GaAlP2 (P-4m2), -1.2% biaxial strain in the (110) plane / PW91 / cell volume per atom: 20.6 A^3/atom
Pd6AlBBi (P-6), -3.6% uniaxial strain along [0001] / PET-OMat-S (machine-learned potential) / strain energy: 4.904 meV per atom / tension-positive uniaxial stress: -3.046 GPa
GeSi4C5 (I-4), on the lattice of SnSi4C5 / GFN1-xTB (tight binding) (remark: doubtful) / average electron effective mass: 0.42 m0
V3RuPd2As3 (Cm) / PBE / formation energy from the elements: -0.29 eV atom⁻¹